First-principles data

Calculations on marcasite-type iron diselenide [Pnnm] with r2SCAN yield a net magnetic moment of 0.0 μB per atom.